Computed values

Formula, Space group, Functional, Remark, Result
La4Ga6O15, Ima2, DFT (r2SCAN), signs depend on the cell's orientation, d15 coefficient 25.8 pC/N; d24 coefficient 1.4 pC/N; d31 coefficient 0.5 pC/N; d32 coefficient -1.6 pC/N; d33 coefficient 0.0 pC/N
La2Mo2O9, P1, DFT (r2SCAN), signs depend on the cell's orientation, d11 coefficient -4.2 pC/N; d12 coefficient -2.4 pC/N; d13 coefficient 0.5 pC/N; d14 coefficient -3.4 pC/N; d15 coefficient -14.1 pC/N; d16 coefficient -7.0 pC/N
Al2S3, Cmc21, r2SCAN+rVV10 and r2SCAN, signs depend on the cell's orientation, d15 coefficient -6.2 pC/N; d24 coefficient -9.3 pC/N; d31 coefficient -2.0 pC/N; d32 coefficient -0.4 pC/N; d33 coefficient 1.6 pC/N
CdBeTe2, Cm, r2SCAN+rVV10 and r2SCAN, signs depend on the cell's orientation, d31 coefficient -0.2 pC/N; d32 coefficient -0.3 pC/N; d33 coefficient 0.1 pC/N; d35 coefficient -1.4 pC/N
AuPS2, Pm, r2SCAN+rVV10 and r2SCAN, signs depend on the cell's orientation, d31 coefficient 0.7 pC/N; d32 coefficient 0.3 pC/N; d33 coefficient 1.9 pC/N; d35 coefficient 0.4 pC/N
Ag3In2GaSe6, C2, r2SCAN+rVV10 and r2SCAN, signs depend on the cell's orientation, d14 coefficient 0.9 pC/N; d16 coefficient -19.7 pC/N; d21 coefficient -3.1 pC/N; d22 coefficient 0.1 pC/N; d23 coefficient 3.0 pC/N; d25 coefficient 2.1 pC/N
Y4O(NO3)(OH)9, P21, DFT (r2SCAN), signs depend on the cell's orientation, d34 coefficient -1.5 pC/N; d36 coefficient 0.2 pC/N
Ca2GaAlO5, Ima2, DFT (r2SCAN), signs depend on the cell's orientation, d15 coefficient -4.2 pC/N; d24 coefficient -0.2 pC/N; d31 coefficient -5.4 pC/N; d32 coefficient 1.3 pC/N; d33 coefficient 4.8 pC/N